Computed values

Ti5Te6Se2 (C2/m) / r²SCAN+rVV10 / mean Bader basin volume (Ti) 11.1 Å³ / mean Bader basin volume (Te) 34.6 Å³ / mean Bader basin volume (Se) 30.1 Å³
AgZnPdF6 (C2/c) / DFT-r2SCAN / mean Bader basin volume (Ag) 19.2 Å³ / mean Bader basin volume (Zn) 8.8 Å³ / mean Bader basin volume (Pd) 12.9 Å³ / mean Bader basin volume (F) 14.2 Å³
Y5As4S (Immm) / DFT-r2SCAN / mean Bader basin volume (Y) 15.5 Å³ / mean Bader basin volume (As) 33.2 Å³ / mean Bader basin volume (S) 29.4 Å³
RhIrPt2 (P4/nmm) / DFT-r2SCAN / mean Bader basin volume (Rh) 13.1 Å³ / mean Bader basin volume (Ir) 14.4 Å³ / mean Bader basin volume (Pt) 15.5 Å³
LaPd4Al (Cmmm) / DFT-r2SCAN / mean Bader basin volume (La) 20.9 Å³ / mean Bader basin volume (Pd) 20.1 Å³ / mean Bader basin volume (Al) 7.9 Å³
K12O3SI4 (Im-3m) / r²SCAN+rVV10 / mean Bader basin volume (K) 23.0 Å³ / mean Bader basin volume (O) 22.7 Å³ / mean Bader basin volume (S) 40.0 Å³ / mean Bader basin volume (I) 63.0 Å³
Sc2GaBi (Cmcm) / DFT-r2SCAN / mean Bader basin volume (Sc) 12.9 Å³ / mean Bader basin volume (Ga) 28.8 Å³ / mean Bader basin volume (Bi) 39.8 Å³
CaCo4(TeO3)4Cl2 (C2/c) / r²SCAN+U+rVV10 / mean Bader basin volume (Ca) 11.3 Å³ / mean Bader basin volume (Co) 9.7 Å³ / mean Bader basin volume (Te) 21.0 Å³ / mean Bader basin volume (Cl) 30.1 Å³ / mean Bader basin volume (O) 13.5 Å³
Sc3Mn7B2 (R-3m) / DFT-r2SCAN / mean Bader basin volume (Sc) 11.5 Å³ / mean Bader basin volume (Mn) 15.6 Å³ / mean Bader basin volume (B) 11.1 Å³
V4Al2CN (P-3m1) / DFT-r2SCAN / mean Bader basin volume (V) 10.3 Å³ / mean Bader basin volume (Al) 16.1 Å³ / mean Bader basin volume (C) 10.2 Å³ / mean Bader basin volume (N) 9.5 Å³
Y3Ru3InGa8 (Pm-3m) / DFT-r2SCAN / mean Bader basin volume (Y) 14.8 Å³ / mean Bader basin volume (Ru) 20.3 Å³ / mean Bader basin volume (In) 26.4 Å³ / mean Bader basin volume (Ga) 16.6 Å³
ZrRhIn2 (I4/mmm) / DFT-r2SCAN / mean Bader basin volume (Zr) 15.1 Å³ / mean Bader basin volume (Rh) 19.8 Å³ / mean Bader basin volume (In) 21.8 Å³
Sc6P2TeSe3 (C2/m) / DFT-r2SCAN / mean Bader basin volume (Sc) 11.4 Å³ / mean Bader basin volume (P) 28.3 Å³ / mean Bader basin volume (Te) 34.2 Å³ / mean Bader basin volume (Se) 30.1 Å³
SrIrSi2 (Cmcm) / DFT-r2SCAN / mean Bader basin volume (Sr) 17.4 Å³ / mean Bader basin volume (Ir) 26.1 Å³ / mean Bader basin volume (Si) 17.5 Å³
La4SbNSe2 (Cmcm) / r²SCAN+rVV10 / mean Bader basin volume (La) 24.2 Å³ / mean Bader basin volume (Sb) 48.5 Å³ / mean Bader basin volume (N) 16.6 Å³ / mean Bader basin volume (Se) 33.6 Å³
Ni2Pd4Pt3 (C2/m) / DFT-r2SCAN / mean Bader basin volume (Ni) 10.4 Å³ / mean Bader basin volume (Pd) 14.5 Å³ / mean Bader basin volume (Pt) 16.8 Å³
hexagonal Cs2NaFeF6 (R-3m) / r²SCAN+U / mean Bader basin volume (Cs) 32.7 Å³ / mean Bader basin volume (Na) 8.0 Å³ / mean Bader basin volume (Fe) 7.2 Å³ / mean Bader basin volume (F) 15.2 Å³
MnCoRuSn (F-43m) / DFT-r2SCAN / mean Bader basin volume (Mn) 11.0 Å³ / mean Bader basin volume (Co) 12.8 Å³ / mean Bader basin volume (Ru) 18.1 Å³ / mean Bader basin volume (Sn) 16.0 Å³
Ca2Pt4Sn3Bi (P-4m2) / DFT-r2SCAN / mean Bader basin volume (Ca) 15.3 Å³ / mean Bader basin volume (Pt) 27.8 Å³ / mean Bader basin volume (Sn) 21.5 Å³ / mean Bader basin volume (Bi) 25.3 Å³
CsYbBr3 (Pm-3m) / r²SCAN+rVV10 / mean Bader basin volume (Cs) 41.5 Å³ / mean Bader basin volume (Yb) 16.3 Å³ / mean Bader basin volume (Br) 40.8 Å³
Pt9Sn2Bi (P4/mmm) / DFT-r2SCAN / mean Bader basin volume (Pt) 17.5 Å³ / mean Bader basin volume (Sn) 13.6 Å³ / mean Bader basin volume (Bi) 16.8 Å³
KBaMnCl5 (C2/c) / r²SCAN+U+rVV10 / mean Bader basin volume (K) 22.9 Å³ / mean Bader basin volume (Ba) 27.8 Å³ / mean Bader basin volume (Mn) 14.3 Å³ / mean Bader basin volume (Cl) 38.2 Å³
Ga4SiSe7 (Pc) / r²SCAN+rVV10 / mean Bader basin volume (Ga) 14.4 Å³ / mean Bader basin volume (Si) 25.5 Å³ / mean Bader basin volume (Se) 32.1 Å³
ScMgPt6 (P4/mmm) / DFT-r2SCAN / mean Bader basin volume (Sc) 9.0 Å³ / mean Bader basin volume (Mg) 5.0 Å³ / mean Bader basin volume (Pt) 18.3 Å³